Calculated properties

The neutral point defect Vac_Au (site 2 of 2) in Au3Pd12Mn (No. 123) (32-atom cell) was studied in r2SCAN, where its average outward displacement of the defect's nearest neighbors equals -0.051 angstrom and its largest atomic shift in the host crystal equals 0.083 angstrom.
The neutral point defect Vac_In (site 3 of 8) in In8Te3Se4S (No. 156) (48-atom cell) was studied in r2SCAN+D3(BJ), where its average outward displacement of the defect's nearest neighbors equals 0.122 angstrom and its largest atomic shift in the host crystal equals 1.003 angstrom.
Within r2SCAN, a neutral Pd-on-Au antisite (site 1 of 2) in La8Ir3PdAu4 (R-3m) (32-atom cell) is found to have an average outward displacement of the defect's nearest neighbors of -0.074 angstrom and a largest atomic shift in the host crystal of 0.078 angstrom.
Within r2SCAN, a neutral Sc vacancy in Sc3Ru2IrAl3 (P-62m) (27-atom cell) is found to have an average outward displacement of the defect's nearest neighbors of -0.032 angstrom and a largest atomic shift in the host crystal of 0.215 angstrom.
Within r2SCAN, the neutral point defect Vac_Th in CoThSb (No. 216) (48-atom cell) is found to have an average outward displacement of the defect's nearest neighbors of -0.168 angstrom and a largest atomic shift in the host crystal of 0.168 angstrom.
Within HSE06, the neutral point defect Zn_Be (site 3 of 5) in Zn5Be5S8Te2 (No. 8) (40-atom cell) is found to have an average outward displacement of the defect's nearest neighbors of 0.158 angstrom and a largest atomic shift in the host crystal of 0.167 angstrom.
The neutral point defect Vac_Si in ZnSiO3 (No. 62) (40-atom cell) was studied in r2SCAN, where its average outward displacement of the defect's nearest neighbors equals 0.144 angstrom.
Within r2SCAN, the neutral point defect Vac_O (site 1 of 3) in double perovskite NbAlCa2O6 (40-atom cell) is found to have an average outward displacement of the defect's nearest neighbors of -0.007 angstrom and a largest atomic shift in the host crystal of 0.076 angstrom.
Within r2SCAN+D3(BJ), the neutral point defect Vac_S (site 4 of 7) in Mo2Ti2S7Te (No. 156) (36-atom cell) is found to have an average outward displacement of the defect's nearest neighbors of 0.022 angstrom and a largest atomic shift in the host crystal of 0.135 angstrom.
Within HSE06, the neutral point defect Vac_Se in AlLiSe2 (No. 122) (32-atom cell) is found to have an average outward displacement of the defect's nearest neighbors of -0.021 angstrom and a largest atomic shift in the host crystal of 0.581 angstrom.
Within r2SCAN, the neutral point defect Vac_Au (site 1 of 4) in Al8Au4CaSi (No. 99) (28-atom cell) is found to have an average outward displacement of the defect's nearest neighbors of -0.134 angstrom and a largest atomic shift in the host crystal of 0.142 angstrom.
Within r2SCAN, a neutral Au-on-Zn antisite (site 2 of 3) in Ni4AuZn3 (Pmma) (32-atom cell) is found to have an average outward displacement of the defect's nearest neighbors of 0.049 angstrom and a largest atomic shift in the host crystal of 0.124 angstrom.